Computed values

Hf<sub>2</sub>MgSrO<sub>6</sub> (I-42m); DFT (r2SCAN) (remark: doubtful: it includes the strain energy of another functional's geometry); energy of mixing from SrHfO3 and MgHfO3 in the I4/mcm structure: -23.09 meV/atom